Simulation summary

Calculations on TaNb5 (space group Cmmm) with r2SCAN yield a density of states at the Fermi energy including spin-orbit interaction of 1.40 per eV per atom and an atomisation energy per atom including spin-orbit effects of 6.55 eV per atom. Calculations on Ta6Nb5Rh (space group Immm) with r2SCAN yield a density of states at the Fermi energy including spin-orbit interaction of 0.94 per eV per atom and an atomisation energy per atom including spin-orbit effects of 6.97 eV per atom. Calculations on Ba₂Ir₂Al₃ (space group C2/m) with r2SCAN yield a density of states at the Fermi energy including spin-orbit interaction of 0.50 per eV per atom. With r2SCAN, we obtain for Au₁₂Ge (space group Im3̄) a density of states at the Fermi energy including spin-orbit interaction of 0.37 per eV per atom. With r2SCAN, we obtain for Sc₅Zn₂Bi (space group I4/mcm) a density of states at the Fermi energy including spin-orbit interaction of 0.72 per eV per atom. With r2SCAN, we obtain for Yb₂Pd(BO₃)₂ (space group P1̄) a density of states at the Fermi energy including spin-orbit interaction of 0.99 per eV per atom. With r2SCAN, we obtain for Gd₂Bi₂O₇ (space group Fd3̄m) a density of states at the Fermi energy including spin-orbit interaction of 0.49 per eV per atom. With r2SCAN, we obtain for Hf5Co4Pd (space group P4/mmm) a density of states at the Fermi energy including spin-orbit interaction of 0.56 per eV per atom. Calculations on La2Pt3In4 (space group Pnma) with r2SCAN yield a density of states at the Fermi energy including spin-orbit interaction of 0.44 per eV per atom. With r2SCAN+rVV10, we obtain for BaAg₂BiSb (space group P4/nmm) a density of states at the Fermi energy including spin-orbit interaction of 0.32 per eV per atom. Calculations on Ca₃Te₂ (space group R3̄m) with r2SCAN+rVV10 yield a density of states at the Fermi energy including spin-orbit interaction of 0.25 per eV per atom. With r2SCAN, we obtain for Sr2Pt4AuIn3 (space group P-4m2) a density of states at the Fermi energy including spin-orbit interaction of 0.42 per eV per atom. With r2SCAN, we obtain for CoIr (space group Cm) a density of states at the Fermi energy including spin-orbit interaction of 0.91 per eV per atom and an atomisation energy per atom including spin-orbit effects of 5.49 eV per atom. With r2SCAN+rVV10, we obtain for Ag2TaBr8 (space group P2/m) a density of states at the Fermi energy including spin-orbit interaction of 0.14 per eV per atom. With r2SCAN, we obtain for SrPt₃Ag₂ (space group P6/mmm) a density of states at the Fermi energy including spin-orbit interaction of 0.36 per eV per atom. With r2SCAN, we obtain for BaMg₂Au₃ (space group Cmcm) a density of states at the Fermi energy including spin-orbit interaction of 0.41 per eV per atom.